DFT results

La4PdAl in P21/m by DFT-r2SCAN -> ε_2^inter(0.5 eV) 78, ε_2^inter(0.75 eV) 55, ε_2^inter(1 eV) 41, ε_2^inter(1.25 eV) 36, ε_2^inter(1.5 eV) 34, ε_2^inter(2 eV) 22
Na6CdGe2 in C2/m by DFT-r2SCAN -> ε_2^inter(0.5 eV) 1.7, ε_2^inter(0.75 eV) 4.6, ε_2^inter(1 eV) 9.0, ε_2^inter(1.25 eV) 18, ε_2^inter(1.5 eV) 30, ε_2^inter(2 eV) 18